First-principles data

BaMg9Rh2 [I41/amd] was studied in DFT (r2SCAN), where its width of the hyperbolic region equals 0.00 eV and its avg. Im ε$_{inter}$ for λ from 800 to 2500 nm equals 48.
Within DFT (r2SCAN), VCo3Ni4 [I4/mmm] is found to have a width of the hyperbolic region of 0.00 eV and an avg. Im ε$_{inter}$ for λ from 800 to 2500 nm of 49.
Within DFT (r2SCAN), ordered In$_{0.25}$Ga$_{0.5}$Al$_{0.25}$ [P4/mmm] is found to have a width of the hyperbolic region of 0.00 eV and an avg. Im ε$_{inter}$ for λ from 800 to 2500 nm of 99.
Within DFT (r2SCAN), W$_{3}$Ti [Immm] is found to have a width of the hyperbolic region of 0.00 eV and an avg. Im ε$_{inter}$ for λ from 800 to 2500 nm of 45.
Within DFT (r2SCAN), GaZn$_{2}$RuSr [P4/mmm] is found to have a width of the hyperbolic region of 0.00 eV and an avg. Im ε$_{inter}$ for λ from 800 to 2500 nm of 5.1.
Ag$_{2}$CuMg$_{5}$ [Pbam] was studied in DFT (r2SCAN), where its width of the hyperbolic region equals 0.00 eV and its avg. Im ε$_{inter}$ for λ from 800 to 2500 nm equals 45.
La$_{10}$Sb$_{3}$Te$_{3}$ [P-62m] was studied in r2SCAN+rVV10, where its width of the hyperbolic region equals 0.00 eV and its avg. Im ε$_{inter}$ for λ from 800 to 2500 nm equals 28.
Within DFT (r2SCAN), Zn$_{4}$AgPt$_{3}$Ba$_{2}$ [P-4m2] is found to have a width of the hyperbolic region of 0.00 eV and an avg. Im ε$_{inter}$ for λ from 800 to 2500 nm of 36.